S2 Se1 Te3 Zn6 (space group Cm) by Stillinger-Weber (force field) => Debye temperature ΘD from the average sound velocity 282.3 K